Simulation summary

| Formula | Case | Theory | Remark | Reaction enthalpy at 298 K [kJ/mol] |
|---|---|---|---|---|
| the gas-phase abstraction WCl6 + SiH3 → WCl5 + SiH3Cl | - | PBE0-D3(BJ)//ωB97X-D3(BJ) | the same calculation in ωB97M-V missed its lab check on transition metals' reaction enthalpies; strong spin-orbit coupling is left out | -227.8 |
| oxidative addition Ru(CO)3(g) + NH3(g) → RuH(NH2)(CO)3(g) | - | r²SCAN-D4//ωB97X-D3(BJ) | the same calculation in ωB97M-V missed its lab check on transition metals' reaction enthalpies | -130.5 |
| gas-phase reaction Y(NEtMe)3 + H2O → Y(NEtMe)2(OH) + HNEtMe | - | CCSD(T)//PBE0-D3(BJ) | not checked against measurements | -70.8 |
| gas-phase reaction CH3C(CH2)NC(CH3)NCCH2 → CH3C(NH)NCCH2 + CH2CCH2 | - | ωB97M(2)//PBE0-D3(BJ) | not checked against measurements | 141.5 |
| gas-phase reaction SiH4 → SiH3 + H | - | optB88-vdW//PBE0-D3(BJ) | not checked against measurements | 376.3 |
| gas-phase reaction cyclo[C(CH2CH3)(SiH3)CHCHCHCH] → cyclo[C(SiH3)CHCHCHCH] + C2H5 | - | CCSD(T)//PBE0-D3(BJ) | - | 298.7 |
| gas-phase reaction Sb(OtBu)3 + NH3 → Sb(NH2)(OtBu)2 + tBuOH | - | ωB97M(2)//PBE0-D3(BJ) | not checked against measurements | 39.1 |
| gas-phase reaction CH3C(O)OH + Si(O)(OSiH3)2 → Si(OH)(OSiH3)2(OC(O)(CH3)) | second reactant: a molecular model of a silanone, which is an Si=O; surface modeled: silica | CCSD(T)//ωB97X-D3(BJ) | not checked against measurements | -301.1 |